First-principles data

We ran r2SCAN on vacancy-mediated silver diffusion in Mo$_3$Al (Pm$\bar{3}$n) (substituting for Mo, as a complex with a vacant Mo site) (remark: this method missed its lab check; an upper bound) and found that its E$_a$ for diffusion at constant c$_v$ is 2.36 eV.
We ran r2SCAN on vacancy-mediated nickel diffusion in Pd$_2$Si (P$\bar{6}$2m) (substituting for Pd, as a complex with a vacant Pd site) (remark: this method missed its lab check) and found that its E$_a$ for diffusion at constant c$_v$ is 1.09 eV.
When vacancy-mediated platinum diffusion in WC (P$\bar{6}$m2) (substituting for C, as a complex with a vacant C site) is calculated with RPBE on r2SCAN geometries (remark: the same calculation in r2SCAN missed its lab check; an upper bound), the E$_a$ for diffusion at constant c$_v$ is 2.73 eV.
We ran RPBE on r2SCAN geometries on vacancy-mediated molybdenum diffusion in TiSi (Pnma) (on the Ti site, paired with a V_Ti, axes b < c < a) (remark: the same calculation in r2SCAN missed its lab check) and found that its E$_a$ for diffusion at constant c$_v$ is 3.35 eV.
We ran RPBE on r2SCAN geometries on vacancy-mediated gold diffusion in ZrSi$_2$ (Cmcm) (on Zr's site, paired with a Zr vacancy, axes c < a < b) (remark: the same calculation in r2SCAN missed its lab check) and found that its E$_a$ for diffusion at constant c$_v$ is 3.31 eV.
When vacancy-mediated cobalt diffusion in RhAl (Pm$\bar{3}$m) (substituting for Al, as a complex with a vacant Al site) is calculated with optB86b-vdW on r2SCAN geometries (remark: the same calculation in r2SCAN missed its lab check), the E$_a$ for diffusion at constant c$_v$ is 2.59 eV.
When vacancy-mediated potassium diffusion in ZrC (Fm$\bar{3}$m) (substituting for Zr, as a complex with a vacant Zr site) is calculated with optB86b-vdW on r2SCAN geometries (remark: the same calculation in r2SCAN missed its lab check; a lower path may be missing), the E$_a$ for diffusion at constant c$_v$ is 0.43 eV.
We ran RPBE on r2SCAN geometries on vacancy-mediated iridium diffusion in RuSi (Pm$\bar{3}$m) (substituting for Ru, as a complex with a vacant Ru site) (remark: the same calculation in r2SCAN missed its lab check; an upper bound) and found that its E$_a$ for diffusion at constant c$_v$ is 3.50 eV.
We ran r2SCAN on vacancy-mediated cadmium diffusion in RuAl (Pm$\bar{3}$m) (substituting for Al, as a complex with a vacant Al site) (remark: this method missed its lab check; a structure wasn't relaxed in its final electronic state; an upper bound; the vacancy wasn't relaxed in its final electronic state) and found that its E$_a$ for diffusion at constant c$_v$ is 3.13 eV.
We ran PBEsol on r2SCAN geometries on vacancy-mediated silver diffusion in Ru$_2$Al$_3$ (I4/mmm) (substituting for Al, as a complex with a vacant Al site) (remark: the same calculation in r2SCAN missed its lab check; an upper bound) and found that its E$_a$ for diffusion at constant c$_v$ is 0.83 eV.
When Ag migration by the vacancy mechanism in HfB2 (P6/mmm) (on Hf's site, paired with a vacancy of Hf) is calculated with r2SCAN (remark: this method missed its lab check; may not be converged with the cell's size), the E$_a$ for diffusion at constant c$_v$ is 5.13 eV.
We ran PBEsol on r2SCAN geometries on vacancy-mediated nickel diffusion in Mo$_3$Si (Pm$\bar{3}$n) (substituting for Mo, as a complex with a vacant Mo site) (remark: the same calculation in r2SCAN missed its lab check; an upper bound) and found that its E$_a$ for diffusion at constant c$_v$ is 1.68 eV.
When vacancy-mediated osmium diffusion in TaN (P$\bar{6}$2m) (substituting for Ta, as a complex with a vacant Ta site) is calculated with optB86b-vdW on r2SCAN geometries (remark: the same calculation in r2SCAN missed its lab check; may not be converged with the cell's size), the E$_a$ for diffusion at constant c$_v$ is 3.37 eV.
We ran RPBE on r2SCAN geometries on vacancy-mediated germanium diffusion in Ti$_2$CN (I4$_1$/amd) (ordered alloy, substitutional on the Ti site, paired with a Ti vacancy) (remark: the same calculation in r2SCAN missed its lab check) and found that its E$_a$ for diffusion at constant c$_v$ is 3.36 eV.
When vacancy-mediated manganese diffusion in Ni$_2$Al$_3$ (P$\bar{3}$m1) (substituting for Ni, as a complex with a vacant Ni site) is calculated with optB86b-vdW on r2SCAN geometries (remark: the same calculation in r2SCAN missed its lab check; the whole cell distorts, so it may depend on the cell's size), the E$_a$ for diffusion at constant c$_v$ is 2.22 eV.
We ran r2SCAN on vacancy-mediated iridium diffusion in TiSi$_2$ (Cmcm) (substituting for Si, with an Si vacancy partner, cell setting a < c < b) (remark: this method missed its lab check) and found that its E$_a$ for diffusion at constant c$_v$ is 1.45 eV.
We ran optB86b-vdW on r2SCAN geometries on vacancy-mediated calcium diffusion in IrSi (Pnma) (substitutional on the Si site, paired with a Si vacancy, b < a < c setting) (remark: the same calculation in r2SCAN missed its lab check; the whole cell distorts, so it may depend on the cell's size; may not be converged with the cell's size; an upper bound) and found that its E$_a$ for diffusion at constant c$_v$ is 0.44 eV.
We ran r2SCAN on vacancy-mediated platinum diffusion in NbC (Fm$\bar{3}$m) (substituting for C, as a complex with a vacant C site) (remark: this method missed its lab check) and found that its E$_a$ for diffusion at constant c$_v$ is 3.15 eV.
We ran RPBE on r2SCAN geometries on vacancy-mediated indium diffusion in VN (P$\bar{6}$m2) (from substitutional In on the N sublattice plus an N vacancy, the most stable pair having In on an V site) (remark: the same calculation in r2SCAN missed its lab check; a structure wasn't relaxed in its final electronic state; an upper bound) and found that its E$_a$ for diffusion at constant c$_v$ is 2.25 eV.
We ran r2SCAN on vacancy-mediated indium diffusion in OsAl (Pm$\bar{3}$m) (substituting for Os, as a complex with a vacant Os site) (remark: this method missed its lab check; an upper bound) and found that its E$_a$ for diffusion at constant c$_v$ is 2.81 eV.
When vacancy-mediated indium diffusion in Ni$_2$Si (Pnma) (substitutional on the Ni site, paired with a Ni vacancy, b < a < c setting) is calculated with PBEsol on r2SCAN geometries (remark: the same calculation in r2SCAN missed its lab check), the E$_a$ for diffusion at constant c$_v$ is 1.11 eV.
We ran optB86b-vdW on r2SCAN geometries on Ta migration by the vacancy mechanism in NbAl3 (I4/mmm) (on Al's site, paired with a vacancy of Al) (remark: the same calculation in r2SCAN missed its lab check; an upper bound) and found that its E$_a$ for diffusion at constant c$_v$ is 0.80 eV.
When vacancy-mediated bismuth diffusion in ZrN (Fm$\bar{3}$m) (substituting for N, as a complex with a vacant N site) is calculated with r2SCAN (remark: this method missed its lab check), the E$_a$ for diffusion at constant c$_v$ is 2.80 eV.
We ran r2SCAN on vacancy-mediated tantalum diffusion in PtAl$_2$ (Fm$\bar{3}$m) (substituting for Al, as a complex with a vacant Al site) (remark: this method missed its lab check) and found that its E$_a$ for diffusion at constant c$_v$ is 1.32 eV.
When Au migration by the vacancy mechanism in MoP (P-6m2) (on Mo's site, paired with a vacancy of Mo) is calculated with r2SCAN (remark: this method missed its lab check; a structure wasn't relaxed in its final electronic state; a saddle isn't fully relaxed), the E$_a$ for diffusion at constant c$_v$ is 3.47 eV.
We ran RPBE on r2SCAN geometries on In migration by the vacancy mechanism in AuAl2 (Fm-3m) (on Al's site, paired with a vacancy of Al) (remark: the same calculation in r2SCAN missed its lab check) and found that its E$_a$ for diffusion at constant c$_v$ is 0.68 eV.
We ran optB86b-vdW on r2SCAN geometries on vacancy-mediated palladium diffusion in Ni$_3$Si (Pm$\bar{3}$m) (substituting for Ni, as a complex with a vacant Ni site) (remark: the same calculation in r2SCAN missed its lab check; an upper bound) and found that its E$_a$ for diffusion at constant c$_v$ is 0.93 eV.
We ran PBEsol on r2SCAN geometries on Hf migration by the vacancy mechanism in MoC (P-6m2) (on Mo's site, paired with a vacancy of Mo) (remark: the same calculation in r2SCAN missed its lab check) and found that its E$_a$ for diffusion at constant c$_v$ is 2.74 eV.
We ran r2SCAN on vacancy-mediated sodium diffusion in IrAl (Pm$\bar{3}$m) (substituting for Ir, as a complex with a vacant Ir site) (remark: this method missed its lab check; the ideal crystal is unstable in this method; an upper bound) and found that its E$_a$ for diffusion at constant c$_v$ is 5.16 eV.
We ran optB86b-vdW on r2SCAN geometries on vacancy-mediated rhenium diffusion in V$_2$AlC (P6$_3$/mmc) (substituting for Al, as a complex with a vacant Al site) (remark: the same calculation in r2SCAN missed its lab check) and found that its E$_a$ for diffusion at constant c$_v$ is 1.38 eV.
When vacancy-mediated niobium diffusion in Mo$_2$C (Pbcn) (substituting for Mo, with an Mo vacancy partner, cell setting a < c < b) is calculated with optB86b-vdW on r2SCAN geometries (remark: the same calculation in r2SCAN missed its lab check), the E$_a$ for diffusion at constant c$_v$ is 2.56 eV.
When vacancy-mediated hafnium diffusion in NbSi$_2$ (P6$_2$22) (substituting for Nb, as a complex with a vacant Nb site) is calculated with PBEsol on r2SCAN geometries (remark: the same calculation in r2SCAN missed its lab check; an upper bound), the E$_a$ for diffusion at constant c$_v$ is 4.83 eV.